DFT results

When the 10 non-hydroxyl O atoms (those within 4 Å of the defect) at interstitial H (charge -1; as a hydroxyl; nearest metals In at 2.6 Å, Ga at 2.6 Å, In at 2.6 Å, In at 2.6 Å and Ga at 2.9 Å) in amorphous In-Ga-Zn oxide (In:Ga:Zn = 3:2:1) is calculated with DFT-r2SCAN (remark: not checked against measurements; a learned potential made the glass; it may ionize in a larger cell; metals trap two of the electrons, and in HSE06 such forms are almost never as stable as charge +1; without the cell's charged background, about 0.2 eV higher per unit of positive charge), the mean O 1s binding energy shift in the initial-state approximation, relative to the same atoms without the defect is -0.12 eV.